Calculated properties

crystal	symmetry	experiment	theory	theoretical band gap [eV]
lanthanum cobalt nickel germanide (LaCoNiGe₂)	I4̄m2	-	r2SCAN	0.00
K2NaMoF6	Fm-3m	-	GW (G0W0 from r2SCAN)	6.19
Mn₂SnO₄ (manganese orthostannate)	Imma	-	HSE06	1.32
K₂TiHF₇	P2₁/m	-	HSE06	7.22
C22H24Cl2Cu2F2N4O12	P-1	-	HSE06	3.15
RbCuThS3	Cmcm	-	HSE06	2.99
magnesium chromium tantalum nitride (Mg₂CrTaN₄)	P2/m	-	HSE06	1.64
NaLuP₂Se₆	P3̄1c	-	HSE06	3.06
monoclinic V₆C₅	C2/m	V6C5 (phase not stated): band gap = 0 eV (metallic, no gap)	r2SCAN	0.00
Sc3AsTe2	C2/c	-	r2SCAN	0.00
yttrium nickel arsenide (Y₂NiAs₂)	P6₃/mmc	-	HSE06	0.00
intermetallic Nb₂NiAu	P4/mmm	-	r2SCAN	0.00
intermetallic WRh₆Pt₂	C2/m	-	r2SCAN	0.00
sodium yttrium scandium sulfide (Na₃Y₂ScS₆)	C2/m	-	HSE06	3.08
UHSe₂	R3m	-	HSE06	1.82
Rb4BaMn3F12	Im-3m	-	r2SCAN+U	3.68
lanthanum actinium nitride (LaAcN₂)	R3̄m	-	r2SCAN	0.11
Na3LiH4	Cmmm	-	HSE06	4.72
LiGaSi2O6	P21/c	-	HSE06	6.58
SrCaAg2Cl6	R3	-	r2SCAN+rVV10	3.06
FrBe2F5	C2	-	HSE06	8.82
intermetallic Sc₂Mn₃Ir	P6₃/mmc	-	r2SCAN	0.00
barium strontium palladium silicide (BaSrPdSi₃)	Fmmm	-	r2SCAN	0.00
chromium tantalum oxide (CrTa₂O₆)	C2/m	-	HSE06	2.85